DFT results

crystal  symmetry  system  theory  remark  result
ZrTiSe4  P2/m  Ge substituting for Se (next to 2 Ti and 1 Zr), 1 in 16  r2SCAN  -  DOS near EF (about ±0.4 eV) 0.334 states/eV per atom
BiAlS2  No. 166  (11-20) surface, 5.2-Å-thick slab  HISS  -  calculated Eg 0.17 eV
FeLa2MgSe6  No. 148  -  rMS-RPBEl  -  DOS near EF (about ±0.4 eV) 0.509 states/eV per atom; spin polarization near EF -61.57 %; highest spin magnetic moment among all atomic sites 1.246 μ_B
AlIn2As3  No. 5  (100) surface, 6.3-Å-thick slab  HSE12  doubtful: it includes the strain energy of another functional's geometry  γ_surf 0.71 J m⁻²
HfNb2Si2  P4/mbm  (100) surface, 10.2 Å film  r²SCAN+SOC  -  DOS near EF (about ±0.2 eV) 0.686 states/eV per atom
AlAuTa2  No. 123  In on the Al site (InAl), 1/8 substitution  MACE-MPA-0 (machine-learned potential)  -  ΔE_sub 1.19 eV
PdPtLa2  No. 166  -  PBEsol  -  ΔHf -0.86 eV per atom
MoCo5  P-62m  -  vdW-DF2  doubtful: it includes the strain energy of another functional's geometry  ΔHf 0.06 eV per atom
SbGaS2Te  Cc  (010) surface, 9.3 Å film  HISS  -  IP 6.07 eV
AlZnNO  No. 29  (100) surface, 8.2-Å-thick slab  OFR2  -  IP 5.46 eV
Cu4U2As5  No. 139  -  SevenNet-l3i5 (machine-learned potential)  -  volume 17.6 Å³/atom
InAu2Th  No. 225  -  PET-OMat-S (machine-learned potential)  -  ΔHf -0.68 eV per atom
ordered Hf0.5Ti0.5C  -  (100) surface slab, parent-cubic {110} orientation, thickness of about 10 Å, with replacement of the outermost titanium by chromium  HISS  -  calculated Eg 0.00 eV
RuAgO4  C2/c  -  BLYP  -  DOS near EF (about ±0.4 eV) 0.525 states/eV per atom
TlO3Cl  R3m  (11-20) surface, 6.0 Å film  r2SCAN  -  IP 7.03 eV
Ta2Se  No. 129  -  optB88-vdW  -  DOS near EF (about ±0.4 eV) 0.596 states/eV per atom